Calculated properties

MgO [Fm-3m], N-Ti pair (NO–TiMg), charge -1, spin 1, about C2 symmetry, nucleus: O with 5 Mg at 2.05 to 2.11 Å and 1 Ti at 2.20 Å, 2.2 Å from the atom with the most spin by HSE06 hybrid DFT -> ¹⁷O HFC principal value Aii (lowest in magnitude) 1.76 MHz, ¹⁷O A-tensor eigenvalue of intermediate magnitude 2.55 MHz, principal component of A(¹⁷O) with the largest absolute value -2.61 MHz, core spin-polarisation contribution to A_iso(¹⁷O) 0.55 MHz
monoclinic HfO2 [P21/c], Si on Hf's site next to Si on Hf's site, charge -1, spin 1/2, about C1 symmetry, nucleus: O with 3 Hf at 2.11 to 2.21 Å, 2.59 Å from the atom with the most spin by HSE06 hybrid DFT (remark: this charge is never the stable one) -> ¹⁷O HFC principal value Aii (lowest in magnitude) -33.2 MHz, ¹⁷O A-tensor eigenvalue of intermediate magnitude -33.3 MHz, principal component of A(¹⁷O) with the largest absolute value -53.9 MHz, core spin-polarisation contribution to A_iso(¹⁷O) 4.96 MHz
HfZrO4 [Pc], Sr-Ta pair (SrHf–TaHf), polar orthorhombic phase, Hf and Zr in alternate (001) planes, charge 0, spin 1/2, about C1 symmetry, nucleus: O with 1 O at 2.08 Å, 2 Zr at 2.20 to 2.33 Å and 2 Hf at 2.21 to 2.24 Å, 2.08 Å from the atom with the most spin by HSE06 hybrid DFT (remark: this charge is never the stable one) -> ¹⁷O HFC principal value Aii (lowest in magnitude) -15.4 MHz, ¹⁷O A-tensor eigenvalue of intermediate magnitude -15.9 MHz, principal component of A(¹⁷O) with the largest absolute value -193 MHz, core spin-polarisation contribution to A_iso(¹⁷O) 50.5 MHz
monoclinic ZrO2, C-La pair (CO–LaZr), charge 0, spin 1/2, on the O site with 4 Zr at a mean 2.21 Å, about C1 symmetry, nucleus: O with 4 Zr at 2.13 to 2.39 Å, 2.63 Å from the atom with the most spin by HSE06 hybrid DFT -> ¹⁷O HFC principal value Aii (lowest in magnitude) -6.56 MHz, ¹⁷O A-tensor eigenvalue of intermediate magnitude -6.64 MHz, principal component of A(¹⁷O) with the largest absolute value -18.2 MHz, core spin-polarisation contribution to A_iso(¹⁷O) 2.82 MHz
alpha-Al2O3 [R-3c], C on Al's site next to Y on Al's site, charge +2, spin 1/2, about C1 symmetry, nucleus: O with 2 Al at 1.76 to 1.81 Å and 1 Y at 2.02 Å, 2.39 Å from the atom with the most spin by HSE06 hybrid DFT -> ¹⁷O HFC principal value Aii (lowest in magnitude) -3.00 MHz, ¹⁷O A-tensor eigenvalue of intermediate magnitude -3.25 MHz, principal component of A(¹⁷O) with the largest absolute value -38.1 MHz, core spin-polarisation contribution to A_iso(¹⁷O) 9.37 MHz
bixbyite Y2O3, Ca-Si pair (CaY–SiY), charge -1, spin 1/2, on the Y site with 6 O at a mean 2.28 Å and the Y site with 6 O at a mean 2.28 Å, about C1 symmetry, nucleus: O with 4 Y at 2.23 to 2.30 Å, 4.25 Å from the atom with the most spin by HSE06 hybrid DFT (remark: this charge is never the stable one) -> ¹⁷O HFC principal value Aii (lowest in magnitude) -13.7 MHz, ¹⁷O A-tensor eigenvalue of intermediate magnitude -14.5 MHz, principal component of A(¹⁷O) with the largest absolute value -25.1 MHz, core spin-polarisation contribution to A_iso(¹⁷O) 2.19 MHz
β-Ga2O3, Cl-N pair (ClO–NO), charge +1, spin 1/2, on the O site with 3 Ga at a mean 1.91 Å and the O site with 3 Ga at a mean 1.87 Å, about C1 symmetry, nucleus: O with 3 Ga at 1.84 to 1.97 Å, 2.67 Å from the atom with the most spin by HSE06 hybrid DFT -> ¹⁷O HFC principal value Aii (lowest in magnitude) -12.2 MHz, ¹⁷O A-tensor eigenvalue of intermediate magnitude -12.3 MHz, principal component of A(¹⁷O) with the largest absolute value -41.1 MHz, core spin-polarisation contribution to A_iso(¹⁷O) 7.81 MHz